DFT results

Crystal	Space group	Theory	Formation energy [eV per atom]	expt.
Rh3Sb2As2	P21/c	r²SCAN	-0.5	-
Tm3Na3TeSe8	R-3m	r2SCAN+rVV10	-1.6	-
Ni4Y3B4N3	I4/mmm	r²SCAN	-1.1	-
Ca2NiIn8	P4/mmm	r²SCAN	-0.4	-
La3PdSn2	Pnma	r²SCAN	-0.9	-
InTiZr2N	P4/mmm	r²SCAN	-1.0	-
Rh9Sc2Y	R-3m	r²SCAN	-0.6	-
FeHfSb	P-62m	r²SCAN	-0.3	-
Ga4Ru5Ti	P4/mmm	r²SCAN	-0.5	-
Y3Pd2Ga7	Cmmm	r²SCAN	-0.7	-
Mg2SiO4	I-42d	r²SCAN	-3.0	Mg2SiO4 (Pnma): formation enthalpy -520.02 kcal/mol (298.15 K)
Rh2YB	P6222	r²SCAN	-0.8	-
TiFrCl3	C2/m	r2SCAN+U+rVV10	-2.1	-
C22H36CdN6O10S4	P-1	r2SCAN+rVV10	-0.2	-
AgGaCl4	P-42c	r2SCAN+rVV10	-1.1	-
In9Ag11	P2/m	r²SCAN	-0.1	-
UHgCs2Cl6	P21/m	r2SCAN+rVV10	-2.1	-
rock salt cesium chloride	-	r2SCAN+rVV10	-2.3	CsCl (CsCl type, Pm-3m): formation enthalpy -106.3 kcal/mol (298 K)
Pd9AgSb2	P4/mmm	r²SCAN	-0.3	-
Au2LaGe2	I4/mmm	r²SCAN	-0.6	-
Ca2RuPt3Si4	P-4m2	r²SCAN	-1.0	-
C11H11IN4O	P-1	r2SCAN+rVV10	-0.1	-
AgCaSrSb	F-43m	r2SCAN+rVV10	-0.8	-
Ba3U2PuS9	C2/m	r2SCAN+rVV10	-2.1	-